- MgZn2O3 [I-4m2], +2% biaxial strain in the (110) plane: GGA-PBEsol (remark: doubtful) ε_s 8.5